First-principles data

compound	symmetry	method	result
cubic Li2ZnF4	Fd-3m, cubic	r²SCAN+U	density 3.65 g/cm³
monoclinic CaTiRhAgBi3	P21/m, monoclinic	DFT (r2SCAN)	energy of formation -0.5 eV per atom